Simulation summary

Calculations on the reactant complex of the gas-phase protolysis MoH2(EtCp)2 + HI → MoH2(EtCp)I + EtCpH (singlet; EtCpH: 1-ethylcyclopentadiene) with ωB97X-D3(BJ) yield a r_Mo–C (bond cleaved in the reaction) of 2.23 Å, a Mayer bond order of the Mo–C bond broken in the reaction of 2.40, a r_H–I (bond cleaved in the reaction) of 1.67 Å, a Mayer bond order of the H–I bond broken in the reaction of 0.83, a r(Mo–I) for the bond made in the reaction of 4.21 Å and a Mo–I Mayer BO (bond made in the reaction) of 0.06.